Simulation summary

- Ac3AlS6 (space group Cmc21, orthorhombic): a photodiode's simulation (drift-diffusion, with HSE06's gap and AMSET on r2SCAN's bands) (remark: for evenly absorbed light, since the calculation absorbs none) photodetector bandwidth 6.06 GHz, saturation current density J_sat 2986.6 A/cm²
- K2Te (space group Fm-3m, cubic), wavelength: 850, thickness: 1500, diameter: 20, bias: 2, gap: HSE06, bands: hse06: a photodiode's simulation (drift-diffusion, with HSE06's gap and carriers and r2SCAN+rVV10's spectrum) (remark: for evenly absorbed light, since the calculation absorbs none) photodetector bandwidth 0.04 GHz, saturation current density J_sat 3.9 A/cm²